[r2SCAN-L] Mo₄Cr₉ [R3̄m, No. 166] (remark: doubtful: it includes the strain energy of another functional's geometry): heat of formation = 0.2 eV atom⁻¹
[rev-vdW-DF2] PtCuPS₂ [Cmc2₁, No. 36], Ni dopant on a Pt site (Ni_Pt), on 1 of 6 sublattice sites: calculated HOMO-LUMO energy gap ΔEHL = 0.000 eV
[HSE06] V₃S₄ [P6₃/m, No. 176], Br dopant on a S site (Br_S) (4-fold site), 12.5% Br doping: near-Fermi-level density of states (DOS, window half-width ≈ 0.4 eV) = 0.162 states/eV per atom
[HSE06] Ga₂PSb [C2/m, No. 12], (010) slab, 7.3 Å thick film: work function = 4.6 eV
[LDA] Ti₃MoC₃N [R3m, No. 160], (112̄0) slab, 7.6 Å thick film: work function = 4.1 eV
[r2SCAN] BaMg₅Pt₂ [Immm, No. 71], (010) slab, 4.1 Å thick film (remark: doubtful): near-Fermi-level density of states (DOS, window half-width ≈ 0.2 eV) = 0.548 states/eV per atom
[MACE-MPA-0 (machine-learned potential)] Ag2Al2STe3 [C2]: average volume per atom = 29 Å^3/atom
[HSE12s] Sr₃Zr₂RuO₉ [P4/mmm, No. 123], Y dopant on a Sr site (Y_Sr) (site 1 of 2), on 1 of 6 sublattice sites (remark: doubtful): net magnetic moment of the simulation cell (spin only) = 3 μ_B
[r2SCAN] MgFeBi₂O₆ [R3, No. 146], As dopant on a Bi site (As_Bi) (site 2 of 2), on 1 of 8 sublattice sites: near-Fermi-level density of states (DOS, window half-width ≈ 0.4 eV) = 0.095 states/eV per atom, spin polarisation in the vicinity of the Fermi level = 91.28 %, net magnetic moment of the simulation cell (spin only) = 18 μ_B, largest local magnetic moment (spin contribution) = 3.966 μ_B
[HSE12s] RhPdZnAl [P4mm, No. 99], (110) slab, 6.4 Å thick film: work function = 4.6 eV
[HSE06] Sc₆Al₂PO₁₁ [P1, No. 1], intermediate pair: calculated largest gap near EF = 2.733 eV, calculated HOMO-LUMO energy gap ΔEHL = 2.733 eV, energy change ΔE on forming the pair from isolated defects = -3.422 eV
[PET-OMat-S (machine-learned potential)] IrCu3 [P4/nmm], (100) surface, 6.7 Å film: surface energy = 2.0 J/m²
[PBEsol+DMFT] NbFeIr₂ [P4/mmm, No. 123]: largest long-lived d-shell local moment in the paramagnetic state = 0.851 μ_B, maximum instantaneous local moment of a d shell = 1.968 μ_B
[r2SCAN] Ti₅TaSb₂ [P4̄m2, No. 115], neutral Ti monovacancy (V_Ti) (site 2 of 2), 32-atom supercell: near-Fermi-level density of states (DOS, window half-width ≈ 0.4 eV) = 1.197 states/eV per atom
[LDA] monoclinic Na₃ScF₆, (001) slab, 16.2 Å thick film: VBM depth below vacuum = 7.8 eV
[r2SCAN] SrSeV₂O₈ [C2/m, No. 12]: optical absorption threshold at 10 per micron = 2.447 eV, spectral reflectance at 589 nm = 21.57 %, refractive index n (λ = 589 nm) = 2.735, refractive index n (λ = 193 nm) = 2.398
[PBEsol] Ba5SrLa2In8 [I4/mmm]: average volume per atom = 34 Å^3/atom
[PBEsol] YPtPdIn [F4̄3m, No. 216] (remark: without LO-TO splitting): highest phonon wavenumber at q = 0 (without LO–TO splitting) = 179 cm⁻¹
[HSE06] Li₂TeF₆ [P3̄1m, No. 162], (112̄0) slab, 10.1 Å thick film: calculated smallest direct gap = 6.125 eV
[HSE06] SnGe [P21]: calculated largest gap near EF = 0.233 eV, calculated HOMO-LUMO energy gap ΔEHL = 0.233 eV
[r2SCAN] Sc₆SiTe₅ [C2/m, No. 12]: average volume per atom = 25 Å^3/atom
[r2SCAN] TaIrSi [Pnma, No. 62], Zr dopant on a Ta site (Zr_Ta), on 1 of 8 sublattice sites: substitution energy = -0.9 eV
[r2SCAN] Hf2Fe7 [C2/m], neutral O interstitial, 36-atom cell, Hf-rich (remark: doubtful): defect formation energy = -3.3 eV
[r2SCAN] HfZr₁₁Al₁₂ [Imm2, No. 44]: near-Fermi-level density of states (DOS, window half-width ≈ 0.4 eV) = 0.702 states/eV per atom